compound & space group & case & method & remark & isotropic ⁷³Ge hyperfine coupling a [MHz] & axial ⁷³Ge hyperfine coupling b (A∥ = a + 2b) [MHz] \\
\hline
diamond-cubic Ge & Fd-3m & vacancy of Ge next to a vacancy of Ge, at the measured lattice, charge -2, spin 1, about C2h symmetry, nucleus: Ge with 4 Ge at 2.45 to 2.51 Å, 4.0 Å from the atom with the most spin, mean of 4 alike & HSE06 & the ground state is unsure; probably depends on the cell's size; the isotropic part lacks core polarization & -5.96 & -0.68 \\
zinc-blende Si$_{0.5}$Ge$_{0.5}$ & - & ($\mathrm{V_{Si}}$ + $\mathrm{B_{Ge}}$) complex, an ordered alloy, charge 0, spin 1/2, about Cs symmetry, nucleus: Ge with 4 Si at 2.40 to 2.41 Å, 3.95 Å from the atom with the most spin, mean of 2 alike & DD-PBE0 on HSE06 geometries & the isotropic part lacks core polarization & -10.4 & -2.00 \\